DFT results

1. HfTeHI (space group R3m), sheet, 2 layers: HISS+SOC calculated band gap 1.1 eV
2. WAg (space group Cmme), (001) face, 9.3 Å film: OFR2 calculated band gap 0.0 eV
3. In2MnTeO8 (space group Cmmm), (010) surface, 10.4 Å film: HSE06 calculated band gap 1.8 eV
4. ScNbRuRh (space group F-43m), (110) surface, 8.9 Å film: HSE06 calculated band gap 0.0 eV
5. In3Al2P4As (space group Cm): HSE06 calculated band gap 2.0 eV
6. IrAsTe, (010)-cut slab, about 12 Å thick: evGW0@r²SCAN calculated band gap 1.2 eV
7. Ca3NbVO8 (space group Cm): RS-DDH calculated band gap 6.0 eV
8. YAgAl4Ge2 (space group R-3m), (11-20) face, 6.3 Å film: HSE06 (remark: doubtful) calculated band gap 0.3 eV
9. TiNb2Si3Ge3 (space group C2): HSE06 calculated band gap 0.0 eV
10. Hf2Ti2VSe10 (space group C2/m), two-dimensional crystal, 1 layer: HSEsol calculated band gap 0.0 eV
11. SnS2 (space group P4_2/nmc): HISS calculated band gap 2.6 eV; vs experiment: SnS2 (P-3m1): band gap 2.17 eV
12. Hf2ZrNi (space group P4/mmm), (110) surface, 6.7 Å film: HSE12 calculated band gap 0.0 eV
13. MgZrPdZn (space group F-43m): TM calculated band gap 0.0 eV
14. Sc4RhPd2Au (space group R-3m), (10-10) surface, 6.7 Å film: HSE06 calculated band gap 0.0 eV
15. Ti2RhC (space group R-3m), (11-20) surface, 4.4 Å film: PBEsol+DMFT calculated band gap 0.0 eV
16. CsGaH4 (space group Pnma): HSE06 calculated band gap 6.1 eV